Crystal; Method; Remark; Specific resistance [fΩ m²]; Mean electron reflection probability (incident from the (55-7) grain) [%]; Mean electron reflection probability (incident from the (-1-13) grain) [%]; Landauer conductance per area [×10¹⁵ S/m²]
Σ3 (55-7)/(-1-13)[1-10] asymmetric tilt grain boundary in fcc Ir; PBEsol+SOC + Landauer transport; "the same calculation in r2SCAN missed its lab check; may not be converged"; 0.531; 48.8; 51.4; 0.9447